Calculated properties

HCuOF (P2_1/c), Zn atom occupying a Cu lattice site, 1 out of 8; vdW-DF-C09 (remark: doubtful: it includes the strain energy of another functional's geometry); substitution energy -2.36 eV
Y2InN (R-3m), C atom occupying a N lattice site, 1 out of 7; HSE06; substitution energy 2.26 eV